PBEsol gives a (11-20) slab of cesium strontium bismuth bromide (CsSrBiBr6) [P312] (film 7.6 angstroms in thickness) a calculated bandgap of 3.48 eV.
r²SCAN predicts that a neutral Ag-on-Bi antisite in Sr2Ag2PBi [P3m1] (24-atom cell) has an electronic density of states near the Fermi level (within about 0.4 eV) of 0.240 states/eV per atom.
MACE-MPA-0+D3(BJ) (machine-learned potential) predicts that Nb_{Hf} (site 2 of 4) in Hf4S5Se3 [P3m1] (1 out of 12) has an energy of substitution of 1.99 eV.
HISS predicts that a (100) slab of Zr-Ag compound ZrAg5 [C2/m] (film 13.1 angstroms in thickness) (remark: doubtful: it includes the strain energy of another functional's geometry) has an E_surf of 1.13 J m⁻².
r²SCAN+rVV10 gives Ge_{Sb} in francium manganese antimonide (FrMnSb) [P4/nmm] (1 out of 8) a net spin magnetic moment per cell of 0.966 Bohr magnetons and a largest local spin magnetic moment μ_spin of 4.379 Bohr magnetons.
LDA (VWN) gives Au4Ag3In2 [C2/m] a calculated bandgap of 0.00 eV.
LDA predicts that Cl substituting for C in Ti6CSb2 [P-62m] (1 in 6) has an electronic density of states near the Fermi level (within about 0.4 eV) of 0.930 states/eV per atom.
rev-vdW-DF2 gives neutral V_{Pt} (5-fold site) in Ca-Pt-In-Al compound Ca2Pt3InAl4 [P-4m2] (vs. pure elements, 30 atoms/cell) (remark: doubtful: it includes the strain energy of another functional's geometry) a formation enthalpy of 3.19 eV.
WC gives MgZn2Al3Sb3Te3 [Cm] a heat of formation of -0.27 eV atom⁻¹.
r²SCAN+SOC gives a (111) slab of ceria (CeO2) (film 9.3 angstroms in thickness) an E_surf of 0.86 J m⁻². Measurements on CeO2 (Fm-3m) find a mean surface energy of 1.16 J/m² (surface enthalpy, anhydrous surface, averaged over facets, calorimetry on nanoparticles).
rMS-RPBEl gives Pb_{Ti} in L12 TiPt3 (1 out of 8) (remark: doubtful) an electronic density of states near the Fermi level (within about 0.4 eV) of 0.562 states/eV per atom.
r²SCAN gives Au substituting for Ni in CoNi2Al4 [R-3m] (1 in 8) an electronic density of states near the Fermi level (within about 0.4 eV) of 0.273 states/eV per atom.
HSE06 predicts that manganese selenide [R-3m] (remark: not the ground state) has a largest local spin magnetic moment μ_spin of 4.570 Bohr magnetons.
PET-OMat-S (machine-learned potential) predicts that neutral H_{i} in Mn-Al compound Mn3Al4 [I4/mmm] (aluminum-rich, 35 atoms/cell) has a formation enthalpy of 0.56 eV.
HSE06 gives a (110) slab of Ir-Zn-Ga compound Ir3ZnGa2 [P4/mmm] (film 4.3 angstroms in thickness) (remark: doubtful: it includes the strain energy of another functional's geometry) an E_surf of 2.11 J m⁻².
r²SCAN+SOC predicts that strontium magnesium platinum germanide (SrMg2PtGe) [I4mm] has an electronic density of states near the Fermi level (within about 0.2 eV) of 0.393 states/eV per atom.